First-principles data

Q: What does r²SCAN+rVV10 give for rhombohedral ordered BiSb0.5As0.5 [R3m, no. 160]?
A: The G-modulus is 23 GPa and the Young's modulus of elasticity is 57 GPa.

Task: estimate the DFT (r2SCAN) result for monoclinic ZnGaGeN3 [P21, no. 4].
Answer: G-modulus 106 GPa and Young's modulus of elasticity 269 GPa

Task: estimate the r²SCAN+rVV10 result for trigonal Ga6Sn2GeSe9 [P31m, no. 157].
Answer: G-modulus 15 GPa and Young's modulus of elasticity 39 GPa

Task: estimate the DFT (r2SCAN) result for orthorhombic HfNbAs [Pnma, no. 62].
Answer: G-modulus 93 GPa and Young's modulus of elasticity 236 GPa

Task: estimate the r²SCAN+rVV10 result for TiSn4S6 [Cc].
Answer: G-modulus 9 GPa and Young's modulus of elasticity 24 GPa

Task: estimate the DFT (r2SCAN) result for cubic Ca3SnTe4 [Pm-3m, no. 221].
Answer: G-modulus 26 GPa and Young's modulus of elasticity 64 GPa

Q: What does DFT (r2SCAN) give for Hf2ZrN4 [Fd-3m]?
A: The G-modulus is 95 GPa and the Young's modulus of elasticity is 250 GPa.

Q: What does DFT (r2SCAN) give for tetragonal SiOS [I41/a, no. 88]?
A: The G-modulus is 16 GPa and the Young's modulus of elasticity is 37 GPa.

Task: estimate the r²SCAN+rVV10 result for rhombohedral SrSnSe2 [R-3m, no. 166].
Answer: G-modulus 29 GPa and Young's modulus of elasticity 72 GPa

Q: What does r²SCAN+U give for gamma-CoV2O6 [P-1]?
A: The G-modulus is 55 GPa and the Young's modulus of elasticity is 140 GPa.

Q: What does r²SCAN+U give for tetragonal La3MnON4 [I4/mcm, no. 140]?
A: The G-modulus is 73 GPa and the Young's modulus of elasticity is 189 GPa.

Q: What does DFT (PBEsol) give for monoclinic Cu5S2Cl3 [C2, no. 5]?
A: The G-modulus is 16 GPa and the Young's modulus of elasticity is 45 GPa.